r2SCAN gives H interstitial in 2:3:1 (In:Ga:Zn) amorphous In-Ga-Zn oxide (EF at CBM, ½H2 as reference state, 174-atom structure no. 3) (remark: a learned potential made the glass; the activation energy is too high, to judge by measurements) a ΔEf(min) + ΔEm(long-range) for charge state +1 of 0.26 eV. HSE06 gives interstitial hydrogen in amorphous indium tungsten oxide (In:W = 5:1) (EF at CBM, ½H2 as reference state, 165-atom structure no. 3) (remark: a learned potential made the glass; the activation energy is too high, to judge by measurements on In-Ga-Zn oxides) a ΔEf(min) + ΔEm(long-range) for charge state +1 of 0.48 eV.